r2SCAN gives orthorhombic CsAuS [#63] a volume per atom of 34.0 Å³/atom.

WC gives NiAs-type MgSe (+2% biaxial strain in the (0001) plane) a volume per atom of 21.0 Å³/atom.